SiO2/Si(110) abrupt interface with Al substituted for Si (1.59·10¹⁴ at./cm²) was studied in r2SCAN (remark: energies inside the insulator are largely the cost of charging the slab; an idealized interface; this method failed its lab check), where its energy on the substitutional site in the interior of Si relative to the main interface site equals 0.67 eV, its relative energy when substituting for Si in the 5th Si atomic layer (main interface site = 0) equals 0.65 eV, its energy change on moving the impurity from the main interface site to a substitutional site in the third atomic layer of Si equals 0.56 eV, its energy on the substitutional site in the first atomic layer of Si relative to the main interface site equals 0.00 eV and its energy for Si-site substitution in the SiO2 interior with respect to the main interfacial site equals 1.47 eV.

O as an interstitial at the interface of ZrSi2(010) on Si(001) (1.69×10¹⁴ per cm²) was studied in HSE06 (remark: the contact is strongly strained; an idealized interface; the same calculation in r2SCAN failed its lab check), where its E_rel of an interstitial in bulk Si vs. the main interface site equals 0.17 eV, its energy change on moving from the main interface site to an interstitial site in the interface equals 0.00 eV and its energy change on moving from the main interface site to an interstitial site in the interior of ZrSi2 equals 1.00 eV.

Cl (interstitial) at the boundary between the Si0.5Ge0.5 layer and the underlying Ge(001) (1.55·10¹⁴ at./cm²) was studied in r2SCAN (remark: the alloy is an ordered stand-in), where its E_rel of an interstitial in bulk Ge vs. the main interface site equals 0.18 eV, its energy change on moving from the main interface site to an interstitial site in the interface equals 0.00 eV and its energy change on moving from the main interface site to an interstitial site in the interior of Si0.5Ge0.5 equals -0.01 eV.

H as an interstitial at the interface of C54-TiSi2(311) on Si(111) (1.3×10¹⁴ per cm²) was studied in HSE06 (remark: the contact is strongly strained; an idealized interface; the same calculation in r2SCAN failed its lab check), where its E_rel of an interstitial in bulk Si vs. the main interface site equals 1.56 eV, its energy change on moving from the main interface site to an interstitial site in the interface equals 0.00 eV and its E(interstitial, bulk C54-TiSi2) − E(main interface site) equals 0.24 eV.

Within r2SCAN, Ga_Si at the NiSi(212)/Si(001) interface (1.69·10¹⁴ at./cm²) (remark: the contact is strongly strained; an idealized interface; this method failed its lab check) is found to have an energy on the substitutional site in the interior of Si relative to the main interface site of 0.90 eV, a ΔE (substituting for Si in Si atomic layer 7, with respect to the main interfacial site) of 0.87 eV, an energy change on moving the impurity from the main interface site to a substitutional site in the third atomic layer of Si of 0.46 eV, an energy on the substitutional site in the first atomic layer of Si relative to the main interface site of 0.01 eV, a site energy when replacing silicon in the second atomic layer of NiSi, with the main interface site taken as zero of 0.00 eV and an energy for Si-site substitution in the NiSi interior with respect to the main interfacial site of 0.25 eV.

Within HSE06, Er3Si5(11-21)/Si(001) interface with interstitial Cl (1.69·10¹⁴ at./cm²) (remark: another sort of site lies lower; a nearly equal site gives another shift; a lone dopant may differ; an idealized interface; the same calculation in r2SCAN failed its lab check) is found to have an E_rel of an interstitial in bulk Si vs. the main interface site of 3.89 eV, an energy change on moving from the main interface site to an interstitial site in the interface of 0.00 eV and an energy change on moving from the main interface site to an interstitial site in the interior of Er3Si5 of 2.20 eV.

Te_Si at the NiSi(100)/Si(111) interface (1.3·10¹⁴ at./cm²) was studied in HSE06 (remark: the contact is strongly strained; an idealized interface; the same calculation in r2SCAN failed its lab check), where its energy on the substitutional site in the interior of Si relative to the main interface site equals 1.81 eV, its energy change on moving the impurity from the main interface site to a substitutional site in the third atomic layer of Si equals 0.82 eV, its energy on the substitutional site in the first atomic layer of Si relative to the main interface site equals 0.00 eV and its energy for Si-site substitution in the NiSi interior with respect to the main interfacial site equals 1.22 eV.

NiSi2(111)/Si(111) interface (type B) with Co substituted for Ni (1.95·10¹⁴ at./cm²) was studied in HSE06 (remark: an idealized interface; the same calculation in r2SCAN failed its lab check), where its site energy when replacing nickel in the second atomic layer of NiSi2, with the main interface site taken as zero equals 0.00 eV and its energy for Ni-site substitution in the NiSi2 interior with respect to the main interfacial site equals -0.89 eV.

a substitutional Mg impurity (Al or Ga site) at the Al0.25Ga0.75N/GaN(0001) interface (2.85·10¹⁴ at./cm²) was studied in HSE06, where its energy for Ga-site substitution in the GaN interior with respect to the main interfacial site equals 0.00 eV, its ΔE vs. main interface site (Ga site, 3rd atomic layer of GaN) equals 0.00 eV, its E(Ga site, 1st atomic layer of GaN) − E(main interface site) equals -0.01 eV and its energy for Ga-site substitution in the Al0.25Ga0.75N interior with respect to the main interfacial site equals 0.05 eV.

Within r2SCAN, substitutional Bi on the Sb site at the InAs/GaSb(001) interface (1.33·10¹⁴ at./cm²) is found to have an energy for Sb-site substitution in the GaSb interior with respect to the main interfacial site of 0.00 eV, an energy at the Sb site in the seventh atomic layer of GaSb relative to the main interface site of 0.00 eV, a ΔE vs. main interface site (Sb site, 3rd atomic layer of GaSb) of 0.00 eV and an E(Sb site, 1st atomic layer of GaSb) − E(main interface site) of 0.01 eV.

Within HSE06, Ga_Si at the C49-TiSi2(010)/Si(001) interface (1.69·10¹⁴ at./cm²) (remark: a nearly equal site gives another shift; the contact is strongly strained; an idealized interface; the same calculation in r2SCAN failed its lab check) is found to have an energy on the substitutional site in the interior of Si relative to the main interface site of 1.17 eV, an energy change on moving the impurity from the main interface site to a substitutional site in the third atomic layer of Si of 0.57 eV, an energy on the substitutional site in the first atomic layer of Si relative to the main interface site of 0.00 eV, an E(X_Si, first atomic layer of C49-TiSi2) − E(X, main interface site) of 0.11 eV and a relative substitution energy, Si site, C49-TiSi2 bulk, vs. main interface site of 0.42 eV.

Within r2SCAN, Ga in place of Si at the interface of PtSi(110) on Si(111) (1.3×10¹⁴ per cm²) (remark: an idealized interface; this method failed its lab check) is found to have an energy on the substitutional site in the interior of Si relative to the main interface site of 1.20 eV, a substitutional dopant energy in the sixth silicon atomic layer from the interface, referenced to the primary interface site of 1.13 eV, an energy change on moving the impurity from the main interface site to a substitutional site in the third atomic layer of Si of 0.95 eV, an energy on the substitutional site in the first atomic layer of Si relative to the main interface site of 0.55 eV, an E(Si site, 1st atomic layer of PtSi) − E(main interface site) of 0.00 eV and a ΔE vs. main interface site (Si site, 3rd atomic layer of PtSi) of 0.23 eV.

C in place of Ge at the interface of NiGe(001) on Ge(001) (1.03×10¹⁴ per cm²) was studied in HSE06 (remark: another sort of site lies lower; the contact is strongly strained; an idealized interface; the same calculation in r2SCAN failed its lab check), where its energy on the substitutional site in the interior of Ge relative to the main interface site equals 0.72 eV, its energy change on moving the impurity from the main interface site to a substitutional site in the third atomic layer of Ge equals 0.15 eV, its energy for Ge-site substitution in the second atomic layer of Ge with respect to the main interfacial site equals 0.01 eV, its energy on the substitutional site in the first atomic layer of Ge relative to the main interface site equals 0.00 eV, its energy change on moving from the main interface site to an interstitial site in the interface equals -0.60 eV and its energy for Ge-site substitution in the NiGe interior with respect to the main interfacial site equals 1.62 eV.

K as an interstitial at the interface of SiO2 on Si(110), abrupt model (1.59×10¹⁴ per cm²) was studied in r2SCAN (remark: another sort of site lies lower; a nearly equal site gives another shift; energies inside the insulator are largely the cost of charging the slab; a lone dopant may differ; an idealized interface; this method failed its lab check), where its energy on the substitutional site in the interior of Si relative to the main interface site equals 5.46 eV, its E_rel of an interstitial in bulk Si vs. the main interface site equals 5.67 eV, its relative defect energy of X_O in the interface, referred to the main interface site equals -0.37 eV, its energy change on moving from the main interface site to an interstitial site in the interface equals 0.00 eV and its energy change on moving from the main interface site to an interstitial site in the interior of SiO2 equals 1.00 eV.

Within r2SCAN, Be in place of Ga or In at the interface of TiN(001) on In0.5Ga0.5As(001) (1.44×10¹⁴ per cm²) (remark: an idealized interface; this method failed its lab check on Si and Ge) is found to have an energy for In-site substitution in the In0.5Ga0.5As interior with respect to the main interfacial site of 0.42 eV, an energy for Ga-site substitution in the In0.5Ga0.5As interior with respect to the main interfacial site of 0.35 eV, a ΔE (replacing Ga in In0.5Ga0.5As atomic layer 6, with respect to the main interface site) of 0.24 eV, an energy on the Ga site in the fourth atomic layer of In0.5Ga0.5As relative to the main interface site of 0.06 eV, an energy on the In site in the fourth atomic layer of In0.5Ga0.5As relative to the main interface site of 0.00 eV and a site energy when replacing gallium in the second atomic layer of In0.5Ga0.5As, with the main interface site taken as zero of 0.09 eV.

Within r2SCAN, a substitutional Be impurity (Ge or Si site) at the Si0.5Ge0.5-on-Si(110) interface (1.19·10¹⁴ at./cm²) (remark: the alloy is an ordered stand-in) is found to have an energy on the substitutional site in the interior of Si relative to the main interface site of 0.58 eV, a relative energy when substituting for Si in the 5th Si atomic layer (main interface site = 0) of 0.57 eV, an energy change on moving the impurity from the main interface site to a substitutional site in the third atomic layer of Si of 0.53 eV, an energy on the substitutional site in the first atomic layer of Si relative to the main interface site of 0.29 eV, an E(Si site, 1st atomic layer of Si0.5Ge0.5) − E(main interface site) of 0.19 eV and an E(Ge site, 1st atomic layer of Si0.5Ge0.5) − E(main interface site) of 0.12 eV.

Within HSE06, Be impurity on the Ga site at the interface between HfN(111) and GaN(0001) (2.85·10¹⁴ at./cm²) (remark: another sort of site lies lower; a lone dopant may differ; an idealized interface; the same calculation in r2SCAN failed its lab check on Si and Ge) is found to have an energy for Ga-site substitution in the GaN interior with respect to the main interfacial site of 1.53 eV, a ΔE vs. main interface site (Ga site, 3rd atomic layer of GaN) of 0.42 eV, an E(Ga site, 1st atomic layer of GaN) − E(main interface site) of 0.00 eV and a site energy when replacing hafnium in the second atomic layer of HfN, with the main interface site taken as zero of -0.32 eV.

Sb in place of As at the interface of TiN(001) on In0.5Ga0.5As(001) (1.44×10¹⁴ per cm²) was studied in r2SCAN (remark: an idealized interface; this method failed its lab check on Si and Ge), where its energy for As-site substitution in the In0.5Ga0.5As interior with respect to the main interfacial site equals 0.38 eV, its energy at the As site in the seventh atomic layer of In0.5Ga0.5As relative to the main interface site equals 0.33 eV, its ΔE vs. main interface site (As site, 3rd atomic layer of In0.5Ga0.5As) equals 0.07 eV and its E(As site, 1st atomic layer of In0.5Ga0.5As) − E(main interface site) equals 0.00 eV.

Pd substituting for Ni at the NiSi2(110)/Si(110) interface (1.59·10¹⁴ at./cm²) was studied in HSE06 (remark: another sort of site lies lower; an idealized interface; the same calculation in r2SCAN failed its lab check), where its E(Si site, 1st atomic layer of NiSi2) − E(main interface site) equals -0.26 eV, its E(Ni site, 1st atomic layer of NiSi2) − E(main interface site) equals 0.00 eV and its energy for Ni-site substitution in the NiSi2 interior with respect to the main interfacial site equals 0.28 eV.

S_As substitutional defect at the interface between Pd(001) and GaAs(001) (1.56·10¹⁴ at./cm²) was studied in HSE06 (remark: an idealized interface; the same calculation in r2SCAN failed its lab check on Si and Ge), where its energy for As-site substitution in the GaAs interior with respect to the main interfacial site equals 1.21 eV, its energy on the As site in the fourth atomic layer of GaAs relative to the main interface site equals 0.48 eV and its site energy when replacing arsenic in the second atomic layer of GaAs, with the main interface site taken as zero equals 0.00 eV.

Within HSE06, Y in place of Ti at the interface of TiSi(111) on Si(001) (1.12×10¹⁴ per cm²) (remark: an idealized interface; the same calculation in r2SCAN failed its lab check) is found to have a site energy when replacing titanium in the second atomic layer of TiSi, with the main interface site taken as zero of 0.00 eV and an energy for Ti-site substitution in the TiSi interior with respect to the main interfacial site of 1.55 eV.

Within r2SCAN, substitutional C on the Ge/Si site at the C49-TiSi2(010)/Si0.5Ge0.5(001) interface (1.62·10¹⁴ at./cm²) (remark: another sort of site lies lower; a lone dopant may differ; an idealized interface; this method failed its lab check) is found to have an energy for Ge-site substitution in the Si0.5Ge0.5 interior with respect to the main interfacial site of 0.93 eV, an energy for Si-site substitution in the Si0.5Ge0.5 interior with respect to the main interfacial site of 0.93 eV, a ΔE (replacing Ge in Si0.5Ge0.5 atomic layer 6, with respect to the main interface site) of 0.95 eV, a ΔE vs. main interface site (Si site, 3rd atomic layer of Si0.5Ge0.5) of 0.57 eV, an E(Ge site, 1st atomic layer of Si0.5Ge0.5) − E(main interface site) of 0.52 eV and a relative defect energy of X_Ge in the interface, referred to the main interface site of 0.19 eV.

Within HSE06, Se_As substitutional defect at the interface between Pt(001) and GaAs(001) (1.56·10¹⁴ at./cm²) (remark: a lone dopant may differ; an idealized interface; the same calculation in r2SCAN failed its lab check on Si and Ge) is found to have an energy for As-site substitution in the GaAs interior with respect to the main interfacial site of 1.30 eV, an energy on the As site in the fourth atomic layer of GaAs relative to the main interface site of 0.37 eV and a site energy when replacing arsenic in the second atomic layer of GaAs, with the main interface site taken as zero of 0.00 eV.

Within HSE06, B_Ge at the NiGe(101)/Ge(111) interface (1.79·10¹⁴ at./cm²) (remark: an idealized interface; the same calculation in r2SCAN failed its lab check) is found to have an energy on the substitutional site in the interior of Ge relative to the main interface site of 0.56 eV, an energy change on moving the impurity from the main interface site to a substitutional site in the third atomic layer of Ge of 0.26 eV, an energy on the substitutional site in the first atomic layer of Ge relative to the main interface site of 0.00 eV and an energy for Ge-site substitution in the NiGe interior with respect to the main interfacial site of 0.81 eV.

Within HSE06, H interstitial at the TiN(111)/Si(111) interface (1.95·10¹⁴ at./cm²) (remark: another sort of site lies lower; the contact is strongly strained; an idealized interface; the same calculation in r2SCAN failed its lab check) is found to have an E_rel of an interstitial in bulk Si vs. the main interface site of 2.40 eV, an energy change on moving from the main interface site to an interstitial site in the interface of 0.00 eV, a relative defect energy of X_Si in the interface, referred to the main interface site of -0.18 eV and an energy change on moving from the main interface site to an interstitial site in the interior of TiN of 3.27 eV.

F interstitial at the NiSi(001)/Si(001) interface (1.12·10¹⁴ at./cm²) was studied in r2SCAN (remark: another sort of site lies lower; a nearly equal site gives another shift; the contact is strongly strained; an idealized interface; this method failed its lab check), where its E_rel of an interstitial in bulk Si vs. the main interface site equals 2.06 eV, its energy change on moving from the main interface site to an interstitial site in the interface equals 0.00 eV, its energy for Ni-site substitution in the NiSi interior with respect to the main interfacial site equals 3.10 eV and its energy change on moving from the main interface site to an interstitial site in the interior of NiSi equals 3.46 eV.

Ti5Si3(0001)/Si(111) interface with interstitial H (1.95·10¹⁴ at./cm²) was studied in HSE06 (remark: the contact is strongly strained; an idealized interface; the same calculation in r2SCAN failed its lab check), where its E_rel of an interstitial in bulk Si vs. the main interface site equals 1.80 eV, its energy change on moving from the main interface site to an interstitial site in the interface equals 0.00 eV and its energy change on moving from the main interface site to an interstitial site in the interior of Ti5Si3 equals -0.53 eV.

an interstitial copper atom at the interface of Al0.25Ga0.75As grown on (001)-oriented GaAs (1.56·10¹⁴ at./cm²) was studied in r2SCAN, where its energy change on moving from the main interface site to an interstitial site in the interior of GaAs equals 0.11 eV, its energy change on moving from the main interface site to an interstitial site in the interface equals 0.00 eV and its energy change on moving from the main interface site to an interstitial site in the interior of Al0.25Ga0.75As equals 0.00 eV.

Within r2SCAN, Si_Ge at the TiGe2(010)/Ge(001) interface (1.24·10¹⁴ at./cm²) (remark: the contact is strongly strained; an idealized interface; this method failed its lab check) is found to have an energy on the substitutional site in the interior of Ge relative to the main interface site of 0.07 eV, a ΔE (substituting for Ge in Ge atomic layer 7, with respect to the main interfacial site) of 0.06 eV, an energy change on moving the impurity from the main interface site to a substitutional site in the third atomic layer of Ge of 0.02 eV, an energy for Ge-site substitution in the second atomic layer of Ge with respect to the main interfacial site of 0.06 eV, an energy on the substitutional site in the first atomic layer of Ge relative to the main interface site of 0.08 eV and a site energy when replacing germanium in the second atomic layer of TiGe2, with the main interface site taken as zero of 0.00 eV.

Within r2SCAN, Pt in place of Sc at the interface of ScSi(010) on Si(001) (1.69×10¹⁴ per cm²) (remark: another sort of site lies lower; an idealized interface; this method failed its lab check) is found to have an energy on the substitutional site in the interior of Si relative to the main interface site of 1.34 eV, an energy for Si-site substitution in the second atomic layer of Si with respect to the main interfacial site of -0.31 eV, an E(Sc site, 1st atomic layer of ScSi) − E(main interface site) of 0.00 eV, a site energy when replacing scandium in the second atomic layer of ScSi, with the main interface site taken as zero of 0.96 eV, an energy for Sc-site substitution in the ScSi interior with respect to the main interfacial site of 0.81 eV and an energy for Si-site substitution in the ScSi interior with respect to the main interfacial site of 0.46 eV.

Within HSE06, Se_Si substitutional impurity at the NiSi2(111)∥Si(111) interface, type-B orientation (1.95·10¹⁴ at./cm²) (remark: an idealized interface; the same calculation in r2SCAN failed its lab check) is found to have an energy on the substitutional site in the interior of Si relative to the main interface site of 1.23 eV, an energy change on moving the impurity from the main interface site to a substitutional site in the third atomic layer of Si of 0.82 eV, an E(Si site, 1st atomic layer of NiSi2) − E(main interface site) of 0.00 eV and an energy for Si-site substitution in the NiSi2 interior with respect to the main interfacial site of 1.31 eV.

P_Ge at the NiGe(001)/Ge(001) interface (1.03·10¹⁴ at./cm²) was studied in HSE06 (remark: the contact is strongly strained; an idealized interface; the same calculation in r2SCAN failed its lab check), where its energy on the substitutional site in the interior of Ge relative to the main interface site equals 1.03 eV, its energy change on moving the impurity from the main interface site to a substitutional site in the third atomic layer of Ge equals 0.14 eV, its ΔE vs. main interface site (Ge site, 3rd atomic layer of NiGe) equals -0.03 eV, its ΔE (replacing Ge in NiGe atomic layer 6, with respect to the main interface site) equals 0.00 eV and its energy for Ge-site substitution in the NiGe interior with respect to the main interfacial site equals 0.29 eV.